| Compound | Case | Method | Remark | Result |
|---|---|---|---|---|
| indium gallium oxide (amorphous, 1 In per 1 Ga) | O atom (bonded to 2 In and 1 Ga; 3.52 Å from the defect) at an O vacancy (charge +2; the missing O was bonded to 2 In and 1 Ga; nearest metals In at 2.3 Å, In at 2.4 Å, Ga at 3.3 Å, In at 3.4 Å and In at 3.6 Å) | LAK on r2SCAN geometries | such values missed their lab check; a learned potential made the glass | quadrupole coupling C_Q of ¹⁷O 4.66 MHz |
| amorphous In-Ga-Zn-O (In:Ga:Zn = 5:1:3) | O atom (bonded to 2 In and 2 Zn; 3.39 Å from the defect) at an O vacancy holding two H (charge 0; as two H on metals; the missing O was bonded to 2 In, 1 Ga and 1 Zn; nearest metals Zn at 2.1 Å, Ga at 2.1 Å, In at 2.2 Å, In at 2.3 Å and In at 3.4 Å) | LAK on r2SCAN geometries | such values missed their lab check; a learned potential made the glass | quadrupole coupling C_Q of ¹⁷O -1.95 MHz |
| amorphous In-Ga-Zn oxide (In:Ga:Zn = 5:1:6) | O atom (bonded to 2 In and 2 Zn at 1.93 to 2.21 Å), defect-free, quenched sample 5 | r2SCAN with semicore states | such values missed their lab check; a learned potential made the glass | quadrupole coupling C_Q of ¹⁷O 1.39 MHz |
| amorphous In-Ga-Zn-O (In:Ga:Zn = 1:1:2) | O atom (bonded to 4 Zn; 2.87 Å from the defect) at an O vacancy holding two H (charge 0; as two H on metals; the missing O was bonded to 1 In, 1 Ga and 2 Zn; nearest metals In at 2.1 Å, Zn at 2.1 Å, Zn at 2.1 Å, Ga at 2.5 Å and Zn at 3.4 Å) | LAK on r2SCAN geometries | such values missed their lab check; a learned potential made the glass | quadrupole coupling C_Q of ¹⁷O 2.09 MHz |
| amorphous In-Ga-Zn oxide (In:Ga:Zn = 3:2:1) | O atom (bonded to 2 In and 1 Ga; 2.74 Å from the defect) at an O vacancy holding one H (charge -1; as H on metal; the missing O was bonded to 1 In, 1 Ga and 2 Zn; nearest metals Ga at 1.8 Å, Zn at 1.8 Å, In at 2.4 Å, Zn at 2.4 Å and Ga at 2.6 Å) | DFT (r2SCAN) | such values missed their lab check; a learned potential made the glass; it may ionize in a larger cell; metals trap two of the electrons, and in HSE06 such forms are almost never as stable as charge +1 | quadrupole coupling C_Q of ¹⁷O 4.42 MHz; field-gradient asymmetry η 0.67 |
| amorphous In-Ga-Zn oxide (In:Ga:Zn = 2:3:1) | O atom (neighbours In at 2.08 Å (which has 5 O), In at 2.08 Å (6 O), Zn at 2.15 Å (5 O), In at 2.50 Å (5 O); 3.76 Å from the defect) at an O vacancy (charge 0; the missing O was bonded to 3 In and 1 Ga; nearest metals In at 1.7 Å, In at 2.3 Å, Ga at 2.5 Å, Ga at 2.8 Å and In at 2.8 Å) | HSE06 on r2SCAN geometries | such values missed their lab check; a learned potential made the glass | quadrupole coupling C_Q of ¹⁷O 3.68 MHz; field-gradient asymmetry η 0.74 |
| amorphous In-Ga-Zn-O (In:Ga:Zn = 4:1:1) | O atom (bonded to 3 In and 1 Zn; 2.82 Å from the defect) at an O vacancy with one H 4.2 Å away (charge -1; as H on metal; the missing O was bonded to 1 In and 2 Ga; the metals nearest to the vacant site are Zn at 1.7 Å, In at 1.8 Å, In at 2.3 Å, In at 2.4 Å and Ga at 3.5 Å) | DFT (r2SCAN) | such values missed their lab check; a learned potential made the glass; metals trap two of the electrons, and in HSE06 such forms are almost never as stable as charge +1 | quadrupole coupling C_Q of ¹⁷O 3.92 MHz; field-gradient asymmetry η 0.65 |
| amorphous In2O3 (a-In2O3) | O atom (bonded to 4 In; 3.76 Å from the defect) at an O vacancy holding two H (charge +2; as one H on metal and a hydroxyl; the missing O was bonded to 3 In; nearest metals In at 2.2 Å, In at 2.3 Å, In at 2.4 Å, In at 3.2 Å and In at 3.2 Å) | DFT (r2SCAN) | such values missed their lab check; a learned potential made the glass | quadrupole coupling C_Q of ¹⁷O -2.09 MHz; field-gradient asymmetry η 0.68 |